Simulation summary

Calculations on the reaction IrO(EtCp)* → IrO* + (EtCp)* on Ir(211) with harmonic transition-state theory on RPBE//rev-vdW-DF2 (remark: an adsorbate's ring lies on the surface, and has nearly left its metal; no saddle, as the path falls straight to the products) yield a log10 of the forward rate constant in s⁻¹ (200 °C) of 10.8, a log10 of the forward rate constant in s⁻¹ (300 °C) of 11.1 and a log10 of the forward rate constant in s⁻¹ (400 °C) of 11.4.